Within r2SCAN+rVV10, monoclinic Pt2Ni3B2 (platinum nickel boride) (space group C2/m, no. 12) (under 4.5 GPa pressure) is found to have a density of states within about 0.2 eV of the Fermi energy of 0.448 states/eV per atom. TaZn7 (space group Fm-3m) (+1.5% uniaxial strain along [111]) was studied in SCAN, where its density of states within about 0.2 eV of the Fermi energy equals 0.247 states/eV per atom. tetragonal Ta-Ir compound Ta2Ir (space group I4/mmm, no. 139) was studied in WC, where its density of states within about 0.2 eV of the Fermi energy equals 0.942 states/eV per atom and its mean carrier speed at the Fermi energy equals 3.775 10⁵ m/s. monoclinic Co-Al-Ni compound Co3AlNi4 (space group P2/m, no. 10) was studied in DFT (r2SCAN), where its density of states within about 0.2 eV of the Fermi energy equals 0.876 states/eV per atom, its spin polarisation in the vicinity of the Fermi level equals -63.19 % and its largest single-site spin moment (m_max) equals 1.841 μB. Within optB88-vdW, tetragonal SrLaRu2Ge2 (strontium lanthanum ruthenium germanide) (space group P4mm, no. 99) (+2.25% [100]/[001] shear strain) is found to have a density of states within about 0.2 eV of the Fermi energy of 0.735 states/eV per atom. orthorhombic Sn5Si4C (space group Imm2, no. 44) was studied in OFR2, where its density of states within about 0.2 eV of the Fermi energy equals 0.216 states/eV per atom. HgMnSeTe (space group P3m1) was studied in PBEsol+SOC, where its density of states within about 0.2 eV of the Fermi energy equals 0.106 states/eV per atom, its largest single-site spin moment (m_max) equals 4.362 μB and its magnitude of the largest atomic orbital magnetic moment equals 0.025 μB. Within WC, cubic Mn-Co-Pb compound MnCo2Pb (space group Fm-3m, no. 225) is found to have a density of states within about 0.2 eV of the Fermi energy of 0.413 states/eV per atom, a mean carrier speed at the Fermi energy of 4.885 10⁵ m/s, a spin polarisation in the vicinity of the Fermi level of 53.48 % and a largest single-site spin moment (m_max) of 3.261 μB. tetragonal Co-Nb compound CoNb6 (space group I4/mmm, no. 139) (+1.5% strain applied along the [001] axis) was studied in DFT (r2SCAN), where its density of states within about 0.2 eV of the Fermi energy equals 1.069 states/eV per atom, its E_strained − E_unstrained equals 2.013 meV per atom and its uniaxial stress (+ tensile, − compressive) equals 2.626 GPa. Within DFT (r2SCAN), hexagonal Hf-Ni compound HfNi7 (space group P-6m2, no. 187) is found to have a density of states within about 0.2 eV of the Fermi energy of 1.317 states/eV per atom, a spin polarisation in the vicinity of the Fermi level of -72.95 % and a largest single-site spin moment (m_max) of 0.733 μB. ZrTiSe4 (space group P2/m) was studied in rev-vdW-DF2, where its density of states within about 0.2 eV of the Fermi energy equals 0.227 states/eV per atom. Within MS2, trigonal Nb-Ni-Pt-Al compound NbNi2Pt3Al2 (space group P3m1, no. 156) is found to have a density of states within about 0.2 eV of the Fermi energy of 0.518 states/eV per atom. tetragonal Au6InGe (gold indium germanide) (space group I4/mmm, no. 139) was studied in DFT (PBEsol), where its density of states within about 0.2 eV of the Fermi energy equals 0.302 states/eV per atom. tetragonal Ti-Nb compound TiNb4 (space group I4/m, no. 87) was studied in LAK, where its density of states within about 0.2 eV of the Fermi energy equals 1.429 states/eV per atom. tetragonal Hf-Ti-Rh-Cu compound HfTiRhCu3 (space group P4mm, no. 99) was studied in DFT (LDA), where its density of states within about 0.2 eV of the Fermi energy equals 0.655 states/eV per atom and its largest single-site spin moment (m_max) equals 0.000 μB. Within vdW-DF2, Na2MnI6 (space group Fm-3m) is found to have a density of states within about 0.2 eV of the Fermi energy of 0.402 states/eV per atom, a spin polarisation in the vicinity of the Fermi level of 23.32 % and a largest single-site spin moment (m_max) of 3.325 μB. Within SCAN+rVV10, tetragonal TiLa2N2Te2 (space group I4/mmm, no. 139) (same cell size and shape as La2TiN2Se2) is found to have a density of states within about 0.2 eV of the Fermi energy of 0.047 states/eV per atom. Within vdW-DF2, tetragonal MgNiN (magnesium nickel nitride) (space group P4/mmm, no. 123) (remark: doubtful: the average over energy may be far from the value at the Fermi level itself, and can even change the other way) is found to have a density of states within about 0.2 eV of the Fermi energy of 0.778 states/eV per atom. Within DFT (LDA), orthorhombic Zr3NiO (zirconium nickel oxide) (space group Cmcm, no. 63) is found to have a density of states within about 0.2 eV of the Fermi energy of 0.694 states/eV per atom. Within hybrid DFT (HSE06), SnNi4S4 (space group I-42m) is found to have a density of states within about 0.2 eV of the Fermi energy of 0.323 states/eV per atom. orthorhombic Zr-Ir-Co compound ZrIrCo (space group Imma, no. 74) (-1.5% isotropic strain within the (010) plane) was studied in SG4, where its density of states within about 0.2 eV of the Fermi energy equals 1.156 states/eV per atom. tetragonal W-Mo compound W4Mo3 (space group I4/mmm, no. 139) (uniaxial ε_[110] = +2%, ε_⊥ = 0) was studied in TASK (remark: doubtful), where its density of states within about 0.2 eV of the Fermi energy equals 0.419 states/eV per atom. CuTa2W5 (space group Pm) (on the lattice of TiTa2W5) was studied in DFT (PBEsol), where its density of states within about 0.2 eV of the Fermi energy equals 0.557 states/eV per atom. tetragonal Mg-La-Ga compound Mg4LaGa3 (space group P4/mmm, no. 123) was studied in DFT (PBEsol), where its density of states within about 0.2 eV of the Fermi energy equals 0.372 states/eV per atom, its G_Hill equals 35.80 GPa, its isotropic Young's modulus in the Voigt–Reuss–Hill (VRH) scheme equals 87.81 GPa, its c11 equals 92.90 GPa, its c12 equals 36.79 GPa and its c13 equals 30.60 GPa.